Calculated properties

YCaS$_{2}$ (space group P4/mmm, tetragonal), (110)-oriented surface, thickness t = 5.5 Å; DFT (r2SCAN); surface energy 0.62 J/m2